Simulation summary

rhombohedral CuSb3Sn2 (space group R3m, No. 160) by r2SCAN+rVV10 → total magnetic moment per atom 0.00 μB per atom